Within r2SCAN+rVV10, orthorhombic LiBiO₂ (#72) is found to have an exfoliation energy of 30.0 meV/Å².
Within r2SCAN, orthorhombic Pt₂GaP (#31) is found to have a density of 13.01 g/cm³, an energy above competing phases of 138 meV/atom, a cohesive energy of 4.95 eV/atom and a states at Fermi level of 0.25 per eV per atom.
a tetragonal Cs₂AuSi(110) slab (#121) was studied in r2SCAN, where its ionization energy equals 2.72 eV.
Within r2SCAN+D4, trigonal Sb₉Te (#164) is found to have an energy above competing phases of 15 meV/atom and a states at Fermi level of 0.21 per eV per atom.
Within r2SCAN+rVV10, the (010) surface of BeF2 (C2/m) is found to have an ionization energy of 10.53 eV.
Within r2SCAN+rVV10, monoclinic Zr₅Se₈ (#8) is found to have a shear modulus of 27 GPa and a Young's modulus of 68 GPa.
Within r2SCAN+U+rVV10, triclinic Ti₂Sn₂F₁₅ (#1) is found to have a calculated band gap of 2.61 eV.
Within HSE06, as a correction to r2SCAN+rVV10, a monoclinic Ta₂VO₃(AsO₄)₃(101̄) slab (#9) is found to have an ionisation energy by HSE06 of 9.95 eV.
α-LiGaO2 (R-3m) was studied in a fit to the RPA's screening (on r2SCAN's bands), where its inverse range of the screening equals 1.47 Å⁻¹.
Within RPBE, an orthorhombic ThRu₂Si(010) slab (#63) is found to have an adsorption energy of N by RPBE of -0.61 eV.
Within HSE06, hexagonal Ti₉GeAs₈ (#187) is found to have a calculated band gap of 0.00 eV.
Within r2SCAN, rhombohedral Ba₄CoTa₂NbO₁₂ (#166) is found to have a formation energy of -3.06 eV/atom.
Within r2SCAN, a tetragonal RuTaO₄(110) slab (#109) is found to have a work function of 6.28 eV.
cubic Nd₂Ti₂O₇ (#227) was studied in HSE06, where its formation energy equals -3.40 eV/atom.
Y2Cu2In (P4/mbm) was studied in r2SCAN, where its net magnetic moment equals 0.00 μB/atom.
Within r2SCAN+rVV10, Va_S[0] in rhombohedral Sr₅Te₂S₃ (#166) (S-rich) is found to have a formation energy of 5.38 eV.